Calculated properties

Formula, Symmetry, System, Theory, Remark, Result
titanium trialuminide (112)/trigonal germanium dioxide (101̄0) Schottky contact, -, -, r²SCAN+rVV10 with HSE06 band edges, this method failed a lab check: a barrier's change between two metals on one substrate, electron injection barrier 1.37 eV; hole injection barrier 4.06 eV
zirconium triselenide (001) deposited on tin monoxide (001), -, -, r²SCAN+rVV10, -, work of separation 0.263 J/m²; shortest film–substrate distance 3.93 angstrom; dipole-induced potential shift at the interface 0.424 eV
Ca1 F2, Pnma, -, r²SCAN+rVV10, -, total magnetic moment per atom 0.00 μB/atom
antimony(0001) deposited on barium metasilicate (001), -, -, r²SCAN+rVV10, -, shortest film–substrate distance 3.09 angstrom; dipole-induced potential shift at the interface 0.507 eV
"zirconium diboride (0001) deposited on titanium diselenide (0001), fit 2", -, -, r²SCAN+rVV10, -, work of separation 2.53 J/m²; shortest film–substrate distance 2.59 angstrom; work function of the film minus that of the substrate -0.773 eV
Mo7 Ti1, P4/mmm, (112) face, DFT (r2SCAN), -, surface energy σ 2.97 J/m²
AgTaO3/Ba0.5Ca0.5TiO3 on Ba0.5Ca0.5TiO3(001), -, -, a dielectric-dependent hybrid+SOC, -, VBM of the first layer relative to the second layer 0.296 eV; calculated bandgap of the first layer 3.29 eV; calculated bandgap of the second layer 3.39 eV
Fm-3m SrO(100) on F-43m GaAs(100), -, -, r²SCAN+rVV10, -, work of separation 0.828 J/m²; shortest film–substrate distance 1.93 angstrom; dipole-induced potential shift at the interface -2.83 eV
antimony(011̄5) deposited on CaIr₂P₂(101̄0), -, -, r²SCAN+rVV10, -, shortest film–substrate distance 2.65 angstrom; dipole-induced potential shift at the interface 0.782 eV
hafnium disulfide (0001) deposited on lanthanum vanadate (010), -, -, r²SCAN+rVV10, -, work of separation 0.274 J/m²; shortest film–substrate distance 2.83 angstrom; dipole-induced potential shift at the interface -0.138 eV
TiTaC2, I41/amd, -, DFT (r2SCAN), -, incompressibility 303 GPa
1L-BiOI contacted by titanium carbide (100), -, -, r²SCAN+rVV10, -, unrelaxed work of separation W_sep 0.324 J/m²; interlayer distance 3.43 angstrom; WF of the contact 4.69 eV; vacuum level change (sheet-covered minus bare surface) -0.102 eV